Simulation summary

Crystal  Case  Functional  Remark  Result
polar orthorhombic (Pca21) HfO2 with Mg on 6.25% of the cation sites and compensating vacancies on 3.12% of the O sites  (111) film at 0% biaxial strain, one quasi-random Hf30Mg2O62 cell, uniform polarization reversal through the tetragonal structure  r2SCAN+rVV10  not checked against measurements; the tetragonal structure is distorted  barrier height for polarization switching 47.3 meV per formula unit; energy of the switched state referenced to the as-built state, dopants staying on the same sites 3.4 meV per formula unit; ½ΔP on switching, c-axis component 46.4 μC/cm2; out-of-plane spontaneous polarisation 27.1 μC/cm2
polar orthorhombic (Pca21) HfO2 with Ce on 12.5% of the cation sites  (001) film at +2% biaxial strain, one quasi-random Hf28Ce4O64 cell, uniform polarization reversal with the polar and spacer layers swapping roles  HSE06 on r2SCAN+rVV10 geometries  not checked against measurements; the path passes a structure below both polar states; may be too low, as this method's own top may lie elsewhere  barrier height for polarization switching 9.5 meV per formula unit
ZrO2:Sn (Pca2₁, Sn on 6.25% of cation sites)  ε = 0% (biaxial), (001) film, Zr30Sn2O64 SQS supercell, uniform P reversal, spacer and polar layers trading places  LDA  not checked against measurements  barrier height for polarization switching 37.6 meV per formula unit; energy of the switched state referenced to the as-built state, dopants staying on the same sites 0.0 meV per formula unit; ½ΔP on switching, c-axis component 54.8 μC/cm2
Hf0.5Zr0.5O2:Ti (Pca2₁, Ti on 12.5% of cation sites)  (111) layer, -2% biaxial strain, one quasi-random Hf14Zr14Ti4O64 structure, lowest polarization-inversion path found with no constraint on the path, 32 formula units  r2SCAN+rVV10  not checked against measurements  barrier height for polarization switching 19.8 meV per formula unit